1. lanthanum- and aluminum-doped HfO2 in the nonpolar Pbcn o-phase (3.12% and 3.12% of cation sites, respectively) with a compensating oxygen deficiency of 1.56% of the O sites, zero pressure, one Hf30LaAlO63 SQS: DFT-PBEsol (remark: not checked against measurements) short lattice constant of the pseudocubic cell 4.923 angstrom, median of the three pseudocubic lattice parameters 5.186 angstrom, max(apc, bpc, cpc) 5.660 angstrom
2. Si-substituted HfO2 (monoclinic, P21/c) with a Si cation fraction of 6.25%, εxx = εyy = +1% referred to the polar phase's (001) plane, this phase's own lowest-energy orientation, one SQS realization, Hf30Si2O64: DFT-r2SCAN (remark: not checked against measurements) short lattice constant of the pseudocubic cell 5.047 angstrom, median of the three pseudocubic lattice parameters 5.141 angstrom, max(apc, bpc, cpc) 5.351 angstrom
3. ZrO2 in the tetragonal P42/nmc phase with 3.12% scandium and 3.12% tantalum substitution on the cation sublattice, zero pressure, one Zr30ScTaO64 SQS: r²SCAN+rVV10 (remark: not checked against measurements) short lattice constant of the pseudocubic cell 5.076 angstrom, median of the three pseudocubic lattice parameters 5.077 angstrom, max(apc, bpc, cpc) 5.200 angstrom
4. orthorhombic HfO2 (space group Pbca, antipolar), on a (001) polar-phase template at -1% epitaxial strain, each phase in its own minimum-energy orientation: r²SCAN+rVV10 (remark: not checked against measurements) short lattice constant of the pseudocubic cell 4.968 angstrom, median of the three pseudocubic lattice parameters 5.070 angstrom, max(apc, bpc, cpc) 5.179 angstrom
5. tetragonal Hf0.5Zr0.5O2 (P42/nmc), εxx = εyy = -1% referred to the polar phase's (011) plane, this phase's own lowest-energy orientation, one SQS realization, Hf16Zr16O64: DFT (LDA) (remark: not checked against measurements) short lattice constant of the pseudocubic cell 5.002 angstrom, median of the three pseudocubic lattice parameters 5.003 angstrom, max(apc, bpc, cpc) 5.146 angstrom
6. Ge-substituted Hf0.5Zr0.5O2 (monoclinic, P21/c) with a Ge cation fraction of 6.25%, εxx = εyy = +2% referred to the polar phase's (111) plane, this phase's own lowest-energy orientation, one SQS realization, Hf15Zr15Ge2O64: DFT-r2SCAN (remark: not checked against measurements) short lattice constant of the pseudocubic cell 4.963 angstrom, median of the three pseudocubic lattice parameters 5.168 angstrom, max(apc, bpc, cpc) 5.292 angstrom
7. Y-doped monoclinic HfO2 (P21/c) with Y on 12.5% of cation sites and charge-compensating vacancies on 3.12% of O sites, εxx = εyy = +2% referred to the polar phase's (111) plane, this phase's own lowest-energy orientation, one SQS realization, Hf28Y4O62: r²SCAN+rVV10 (remark: not checked against measurements) short lattice constant of the pseudocubic cell 4.999 angstrom, median of the three pseudocubic lattice parameters 5.134 angstrom, max(apc, bpc, cpc) 5.317 angstrom
8. non-polar orthorhombic HfO2 (space group Pbcn) doped with 12.5 cat.% B and charge-balanced by oxygen vacancies on 3.12% of oxygen sites, zero pressure, one Hf28B4O62 SQS: r²SCAN+rVV10 (remark: not checked against measurements) short lattice constant of the pseudocubic cell 4.862 angstrom, median of the three pseudocubic lattice parameters 5.143 angstrom, max(apc, bpc, cpc) 5.705 angstrom
9. tetragonal (P42/nmc) Hf0.5Zr0.5O2 with uncompensated O vacancies on 4.69% of the O sites, zero pressure, one Hf16Zr16O61 SQS: DFT (LDA) (remark: not checked against measurements) short lattice constant of the pseudocubic cell 5.009 angstrom, median of the three pseudocubic lattice parameters 5.010 angstrom, max(apc, bpc, cpc) 5.093 angstrom
10. dual cation-doped m-ZrO2 (P21/c) with Al on 12.5% and Ti on 6.25% of cation sites and charge-compensating vacancies on 3.12% of O sites, zero pressure, one Zr26Al4Ti2O62 SQS: DFT-r2SCAN (remark: not checked against measurements) short lattice constant of the pseudocubic cell 5.116 angstrom, median of the three pseudocubic lattice parameters 5.141 angstrom, max(apc, bpc, cpc) 5.321 angstrom
11. non-polar orthorhombic (Pbcn) HfO2 with Ge on 37.5% of the cation sites, stress-free, one quasi-random Hf20Ge12O64 cell: r²SCAN+rVV10 (remark: not checked against measurements) short lattice constant of the pseudocubic cell 4.795 angstrom, median of the three pseudocubic lattice parameters 4.969 angstrom, max(apc, bpc, cpc) 5.405 angstrom
12. Y-doped t-ZrO2 (P42/nmc) with 6.25% cation substitution, 1.56% charge-compensating and 3.12% uncompensated O vacancies per O site, zero pressure, one Zr30Y2O61 SQS: DFT-HSE06 (remark: not checked against measurements) short lattice constant of the pseudocubic cell 5.085 angstrom, median of the three pseudocubic lattice parameters 5.095 angstrom, max(apc, bpc, cpc) 5.169 angstrom
13. P21/c polymorph of HfO2 with an overall cation-site Al occupancy of 6.25%, a compensating O-site vacancy fraction of 1.56% and the dopants ordered to fill contiguous cation planes one at a time, perpendicular to the polar polymorph's c axis, fully relaxed Hf30Al2O63 supercell: DFT-HSE06 (remark: not checked against measurements) short lattice constant of the pseudocubic cell 5.115 angstrom, median of the three pseudocubic lattice parameters 5.147 angstrom, max(apc, bpc, cpc) 5.302 angstrom
14. Hf0.5Zr0.5O2 in the monoclinic P21/c structure, Sc content 6.25% of cation sites, oxygen-vacancy content 1.56% compensating and 1.56% uncompensated, per oxygen site, zero pressure, one Hf15Zr15Sc2O62 SQS: DFT (LDA) (remark: not checked against measurements) short lattice constant of the pseudocubic cell 5.071 angstrom, median of the three pseudocubic lattice parameters 5.148 angstrom, max(apc, bpc, cpc) 5.226 angstrom
15. orthorhombic antipolar HfO2 (space group No. 61, Pbca) containing titanium on 6.25% of its cation sites, εxx = εyy = +3% referred to the polar phase's (001) plane, this phase's own lowest-energy orientation, one SQS realization, Hf30Ti2O64: DFT-PBEsol (remark: not checked against measurements) short lattice constant of the pseudocubic cell 4.856 angstrom, median of the three pseudocubic lattice parameters 5.148 angstrom, max(apc, bpc, cpc) 5.375 angstrom
16. antipolar orthorhombic (Pbca) ZrO2 with Al on 6.25% of the cation sites and compensating vacancies on 1.56% of the O sites, clamped to the polar phase's (111) plane at +1% biaxial strain, in its own lowest orientation, one quasi-random Zr30Al2O63 cell: DFT-PBEsol (remark: not checked against measurements) short lattice constant of the pseudocubic cell 5.055 angstrom, median of the three pseudocubic lattice parameters 5.080 angstrom, max(apc, bpc, cpc) 5.247 angstrom
17. ZrO2:Y (tetragonal P42/nmc, 12.5 cat.% Y, compensating V_O at 3.12% of O sites, dopants sequentially filling adjacent cation planes ⊥ polar-phase c axis), fully relaxed Zr28Y4O62 supercell: r²SCAN+rVV10 short lattice constant of the pseudocubic cell 5.128 angstrom, median of the three pseudocubic lattice parameters 5.142 angstrom, max(apc, bpc, cpc) 5.153 angstrom
18. polar orthorhombic (Pca21) ZrO2 with Ce on 6.25% of the cation sites, clamped to the polar phase's (111) plane at +3% biaxial strain, in its own lowest orientation, one quasi-random Zr30Ce2O64 cell: DFT-r2SCAN (remark: not checked against measurements) short lattice constant of the pseudocubic cell 5.169 angstrom, median of the three pseudocubic lattice parameters 5.170 angstrom, max(apc, bpc, cpc) 5.374 angstrom
19. (Al,Ce):Hf0.5Zr0.5O2, tetragonal P42/nmc, 12.5% Al plus 6.25% Ce cation-site substitution with compensating vacancies on 3.12% of O sites, zero pressure, one Hf13Zr13Al4Ce2O62 SQS: DFT-PBEsol (remark: not checked against measurements; the tetragonal cell is distorted, and is tetragonal only on average) short lattice constant of the pseudocubic cell 5.064 angstrom, median of the three pseudocubic lattice parameters 5.069 angstrom, max(apc, bpc, cpc) 5.191 angstrom
20. Hf0.5Zr0.5O2 in the tetragonal P42/nmc structure with Gd replacing 3.12% of the cations and F replacing 1.56% of the anions, zero pressure, one Zr16Hf15GdO63F SQS: DFT-r2SCAN (remark: not checked against measurements) short lattice constant of the pseudocubic cell 5.090 angstrom, median of the three pseudocubic lattice parameters 5.092 angstrom, max(apc, bpc, cpc) 5.229 angstrom
21. antipolar orthorhombic (Pbca) Hf0.5Zr0.5O2 with Al on 6.25% of the cation sites and compensating vacancies on 1.56% of the O sites, clamped to the polar phase's (001) plane at -3% biaxial strain, in its own lowest orientation, one quasi-random Hf15Zr15Al2O63 cell: DFT (LDA) (remark: not checked against measurements) short lattice constant of the pseudocubic cell 4.828 angstrom, median of the three pseudocubic lattice parameters 5.023 angstrom, max(apc, bpc, cpc) 5.215 angstrom
22. antipolar Pbca HfO2 with cation-site fractions of 12.5% Ta and 3.12% compensating vacancies, zero pressure, one Hf27Ta4O64 SQS: DFT-r2SCAN (remark: not checked against measurements) short lattice constant of the pseudocubic cell 4.984 angstrom, median of the three pseudocubic lattice parameters 5.054 angstrom, max(apc, bpc, cpc) 5.213 angstrom
23. 12.5 cat.% Si-doped ZrO2 in the antipolar o-phase (Pbca) with the dopant atoms progressively filling adjoining cation layers perpendicular to the b direction of the ferroelectric cell, fully relaxed Zr28Si4O64 supercell: r²SCAN+rVV10 (remark: not checked against measurements) short lattice constant of the pseudocubic cell 4.976 angstrom, median of the three pseudocubic lattice parameters 5.099 angstrom, max(apc, bpc, cpc) 5.207 angstrom
24. tetragonal (P42/nmc) ZrO2 with La on 12.5% of the cation sites and compensating vacancies on 3.12% of the O sites, clamped to the polar phase's (111) plane at -2% biaxial strain, in its own lowest orientation, one quasi-random Zr28La4O62 cell: DFT (LDA) (remark: not checked against measurements; the tetragonal cell is distorted, and is tetragonal only on average) short lattice constant of the pseudocubic cell 5.083 angstrom, median of the three pseudocubic lattice parameters 5.096 angstrom, max(apc, bpc, cpc) 5.149 angstrom